Simulation summary

Compound & Space group & Method & Film's extinction coefficient k at 193 nm & Film's refractive index n at 193 nm \\
\hline
Ti$_3$Sc & P6$_3$/mmc, No. 194 & r²SCAN, with independent particles & 1.36 & 1.11 \\